| Compound | Space group | Functional | ΔE_f [eV/atom] |
|---|---|---|---|
| Co4Si | P-1 | r²SCAN | -0.12 |